Formula; Symmetry; System; Functional; Remark; Result
Ta4W5(10-10) slab; P-3m1; 7.8 Å thick; GGA-PBEsol; -; surface energy per unit area 3.62 J m-2
CdHgZn2Te3Se; Pm; -; r²SCAN; -; cell volume per atom 30.2 Å³ per atom
CsRbAgSb; P21/m; neutral silver vacancy (VAg), relative to the pure elements, supercell of 32 atoms; HSE; doubtful: it includes the strain energy of another functional's geometry; formation energy 1.33 eV
Zr2Br3Cl3; P-62m; neutral Zr vacancy, 24-atom cell; rVV10; -; mean density of states in a window of roughly ±0.4 eV centred on EF 0.026 states/eV per atom
PtNi5Al6; Pmmm; neutral aluminum vacancy (VAl) (next to 6 Al and 8 Ni), 24 atoms/cell; HSE; -; mean density of states in a window of roughly ±0.4 eV centred on EF 0.352 states/eV per atom
Ag5Cu3; C2/m; -; SevenNet-l3i5 (machine-learned potential); -; B0 104 GPa
RhCo3Pt; -; (11-20)-oriented film, ~8 Å thick; HISS; doubtful; vacuum work function 4.30 eV
CaNbRh2; -; (110)-oriented film, film thickness ~9 Å, plane indexed on the ordered lattice, Sr replacing the outermost Ca atoms; v2-sregTM; -; vacuum work function 3.21 eV
Nb2Co3Sn; -; (10-10)-oriented film, film thickness ~9 Å, plane indexed on the ordered lattice, Ni replacing the outermost Co atoms; HSE; -; mean density of states in a window of roughly ±0.2 eV centred on EF 0.592 states/eV per atom
Co3NiCu6; C2; -; GGA-PBEsol; -; cell volume per atom 10.9 Å³ per atom
FeCo4; P-3m1; -; GGA-PBEsol; -; theoretical electronic band gap 0.00 eV
Ba4Sb3As; P1; -; rMS-RPBEl; -; theoretical electronic band gap 0.00 eV
ZnAl4As4Se(11-20) slab; R3m; 6.0 Å thick; sX-LDA; doubtful: it includes the strain energy of another functional's geometry; surface energy per unit area 0.92 J m-2
Y2Rh2In(010) slab; Immm; 11.6 Å thick; HSE; doubtful: it includes the strain energy of another functional's geometry; surface energy per unit area 1.45 J m-2
Sc4ZrCu; P4/mmm; -; DFT-LDA; -; mean density of states in a window of roughly ±0.4 eV centred on EF 1.404 states/eV per atom
CaSb7Te6; Cm; middle pair; r2SCAN+rVV10; doubtful: it includes the strain energy of another functional's geometry; pair binding energy (negative = bound) 2.039 eV